Crystal	Case	Theory	Result
N2OSi2	primary N recoil, sinoite structure, axes c < b < a, bonded to 3 Si, 200-atom cell at 0 K, kicked along [-0.36 -1 0.1], 69° from pointing at a bonded neighbour, on a line that passes 0.2 Å from the O atom 4.1 Å ahead, one trajectory after a recoil of 17.2 eV	r²SCAN molecular dynamics	PKA displacement magnitude Δr(t = 294.16 fs) 4.06 angstrom
As2GaIn	primary As recoil, CuAu-ordered zinc blende structure, bonded to 2 Ga and 2 In, 144-atom cell at 0 K, kicked along [-1 0.25 0.08], 41° from pointing at a bonded neighbour, on a line that passes 1.6 Å from the Ga atom 1.9 Å ahead, one trajectory after a recoil of 17.2 eV	r²SCAN molecular dynamics	PKA displacement magnitude Δr(t = 677.07 fs) 4.10 angstrom
WSe2	recoiling Se atom, 2H polytype, bonded to 3 W, 150-atom cell at 0 K, at r2SCAN+rVV10's lattice, kicked about 3° off the line of one of its bonds, away from that neighbour, 98° from pointing at a bonded neighbour, 133° from the c axis, on a line that passes 2.3 Å from the Se atom 3.0 Å ahead, one trajectory after a recoil of 10.9 eV	r²SCAN molecular dynamics	PKA displacement magnitude Δr(t = 695.54 fs) 5.88 angstrom; PKA displacement magnitude Δr(t = 1040.54 fs) 6.17 angstrom